Q: What does harmonic transition-state theory on RPBE//rev-vdW-DF2 give for CH2NH2* → CH2* + NH2* on Ir(111)?
A: The log10(kf/s⁻¹) at 200 °C is -4.7, the log10(kf/s⁻¹) at 300 °C is -1.4, the log10(kf/s⁻¹) at 400 °C is 0.9 and the log10 of the reverse reaction rate per site in s⁻¹ at unit coverages and 300 °C is 0.8.

Task: estimate the harmonic transition-state theory on optB88-vdW//rev-vdW-DF2 result for (CH3)3CNH2* → CH3C(CH2)(CH3)NH2* + H* on Cu(111) (remark: the same calculation in rev-vdW-DF2 missed its lab check on barriers).
Answer: log10(kf/s⁻¹) at 200 °C -2.8, log10(kf/s⁻¹) at 300 °C -0.2, log10(kf/s⁻¹) at 400 °C 1.7, log10 of the reverse reaction rate per site in s⁻¹ at unit coverages and 300 °C 7.0 and log10 of the reaction probability per gas-surface collision at 300 °C -9.0

Q: What does harmonic transition-state theory on r²SCAN+rVV10//rev-vdW-DF2 give for cleavage of hydrogen from surface-bound CH3CH2CHC, with CH3CHCHC and H both staying adsorbed, on Al3Ti(110) terminated by aluminum (remark: the same calculation in rev-vdW-DF2 missed its lab check on barriers)?
A: The log10(kf/s⁻¹) at 200 °C is 1.1, the log10(kf/s⁻¹) at 300 °C is 3.3, the log10(kf/s⁻¹) at 400 °C is 4.8 and the log10 of the reverse reaction rate per site in s⁻¹ at unit coverages and 300 °C is 5.1.

Task: estimate the harmonic transition-state theory on rev-vdW-DF2 result for the reaction CH3OH* → CH3O* + H* on Ru(10-11) (remark: this method missed its lab check on barriers).
Answer: log10(kf/s⁻¹) at 200 °C 9.3, log10(kf/s⁻¹) at 300 °C 9.8, log10(kf/s⁻¹) at 400 °C 10.3, log10 of the reverse reaction rate per site in s⁻¹ at unit coverages and 300 °C 1.3 and log10 of the reaction probability per gas-surface collision at 300 °C -0.1

Q: What does harmonic transition-state theory on r²SCAN+rVV10//rev-vdW-DF2 give for CH3CH2CH2N(CH3)CH3(ads) → CH3CHCH2N(CH3)CH3(ads) + H(ads) on Al-terminated θ-phase CuAl2(001) (remark: the same calculation in rev-vdW-DF2 missed its lab check on barriers)?
A: The log10(kf/s⁻¹) at 200 °C is 0.6, the log10(kf/s⁻¹) at 300 °C is 2.6, the log10(kf/s⁻¹) at 400 °C is 4.0, the log10 of the reverse reaction rate per site in s⁻¹ at unit coverages and 300 °C is 2.5 and the log10 of the reaction probability per gas-surface collision at 300 °C is -6.1.

Q: What does harmonic transition-state theory on RPBE//rev-vdW-DF2 give for loss of one O atom from adsorbed MoOCl2 to the surface, forming MoCl2* and O*, on Si-terminated MoSi2(112) in the tetragonal phase?
A: The log10(kf/s⁻¹) at 200 °C is 9.9, the log10(kf/s⁻¹) at 300 °C is 10.3, the log10(kf/s⁻¹) at 400 °C is 10.7 and the log10 of the reverse reaction rate per site in s⁻¹ at unit coverages and 300 °C is 4.3.

Q: What does harmonic transition-state theory on rev-vdW-DF2 give for the loss of one F ligand from Al(N(CH3)2)F2* to form Al(N(CH3)2)F* and F* on Al3Ta(110) with Al termination (remark: this method missed its lab check on barriers)?
A: The log10(kf/s⁻¹) at 200 °C is 5.4, the log10(kf/s⁻¹) at 300 °C is 6.9, the log10(kf/s⁻¹) at 400 °C is 8.0, the log10 of the reverse reaction rate per site in s⁻¹ at unit coverages and 300 °C is 13.1 and the log10 of the reaction probability per gas-surface collision at 300 °C is 0.0.

Q: What does harmonic transition-state theory on r²SCAN+rVV10//rev-vdW-DF2 give for MoO(C2H5)F3* → MoO(C2H4)F3* + H* on Mo(110) (remark: the same calculation in rev-vdW-DF2 missed its lab check on barriers)?
A: The log10(kf/s⁻¹) at 200 °C is 6.4, the log10(kf/s⁻¹) at 300 °C is 7.5, the log10(kf/s⁻¹) at 400 °C is 8.3 and the log10 of the reverse reaction rate per site in s⁻¹ at unit coverages and 300 °C is -0.3.

Task: estimate the harmonic transition-state theory on rev-vdW-DF2 result for Ta(HBr)NBr* decomposition to TaNBr* and HBr* over the N-terminated (10-11) facet of epsilon-TaN (remark: this method missed its lab check on barriers).
Answer: log10(kf/s⁻¹) at 200 °C 10.2, log10(kf/s⁻¹) at 300 °C 10.7, log10(kf/s⁻¹) at 400 °C 11.0 and log10 of the reverse reaction rate per site in s⁻¹ at unit coverages and 300 °C 7.6

Task: estimate the harmonic transition-state theory on optB88-vdW//rev-vdW-DF2 result for the reaction Ni(Me-amd)* → Ni* + Me-amd* on Ni(111) (Me-amd: N,N'-dimethylacetamidinate) (remark: the same calculation in rev-vdW-DF2 missed its lab check on barriers).
Answer: log10(kf/s⁻¹) at 200 °C 8.9, log10(kf/s⁻¹) at 300 °C 9.6, log10(kf/s⁻¹) at 400 °C 10.1 and log10 of the reverse reaction rate per site in s⁻¹ at unit coverages and 300 °C 11.0

Q: What does harmonic transition-state theory on optB88-vdW//rev-vdW-DF2 give for the reaction CO* → C* + O* on Si-terminated Mo3Si(110) (remark: the same calculation in rev-vdW-DF2 missed its lab check on barriers; a much lower path may exist)?
A: The log10(kf/s⁻¹) at 200 °C is -9.1, the log10(kf/s⁻¹) at 300 °C is -5.4, the log10(kf/s⁻¹) at 400 °C is -2.8, the log10 of the reverse reaction rate per site in s⁻¹ at unit coverages and 300 °C is 1.3 and the log10 of the reaction probability per gas-surface collision at 300 °C is -7.2.

Q: What does harmonic transition-state theory on rev-vdW-DF2 give for SiHCl* → SiH* + Cl* on Rh(211) (remark: this method missed its lab check on barriers; no saddle, as the path falls straight to the products)?
A: The log10(kf/s⁻¹) at 200 °C is 12.8, the log10(kf/s⁻¹) at 300 °C is 12.7, the log10(kf/s⁻¹) at 400 °C is 12.7 and the log10 of the reverse reaction rate per site in s⁻¹ at unit coverages and 300 °C is 1.7.

Q: What does harmonic transition-state theory on rev-vdW-DF2 give for the reaction H2* → 2 H* on Si-terminated CoSi2(111) precovered with 16.1 Si per nm² (cell cross-section 1.12 nm^2) (remark: this method missed its lab check on clean surfaces' barriers)?
A: The log10(kf/s⁻¹) at 200 °C is 2.2, the log10(kf/s⁻¹) at 300 °C is 3.4, the log10(kf/s⁻¹) at 400 °C is 4.2, the log10 of the reverse reaction rate per site in s⁻¹ at unit coverages and 300 °C is 0.9 and the log10 of the reaction probability per gas-surface collision at 300 °C is -7.8.

Task: estimate the harmonic transition-state theory on rev-vdW-DF2 result for *CHNH → *HCN + *H on the Hf/N-terminated HfN(100) facet (remark: this method missed its lab check on barriers; the program warned about an electronic state).
Answer: log10(kf/s⁻¹) at 200 °C -0.3, log10(kf/s⁻¹) at 300 °C 2.1, log10(kf/s⁻¹) at 400 °C 3.7 and log10 of the reverse reaction rate per site in s⁻¹ at unit coverages and 300 °C 1.2

Task: estimate the harmonic transition-state theory on rev-vdW-DF2 result for the breakup of surface-bound SiBr3 into surface-bound SiBr2 and Br fragments on (021)-oriented, Si-terminated C49 TiSi2 (crystal axes chosen so that a < c < b) (remark: this method missed its lab check on barriers; the saddle is mainly another motion than the bond's breaking).
Answer: log10(kf/s⁻¹) at 200 °C 9.7, log10(kf/s⁻¹) at 300 °C 10.1, log10(kf/s⁻¹) at 400 °C 10.5 and log10 of the reverse reaction rate per site in s⁻¹ at unit coverages and 300 °C 3.6

Task: estimate the harmonic transition-state theory on rev-vdW-DF2 result for the reaction SiI2CH3* → CH3* + SiI2* on Si-terminated TaSi2(10-12) (remark: this method missed its lab check on barriers).
Answer: log10(kf/s⁻¹) at 200 °C 1.3, log10(kf/s⁻¹) at 300 °C 3.2, log10(kf/s⁻¹) at 400 °C 4.6 and log10 of the reverse reaction rate per site in s⁻¹ at unit coverages and 300 °C 4.7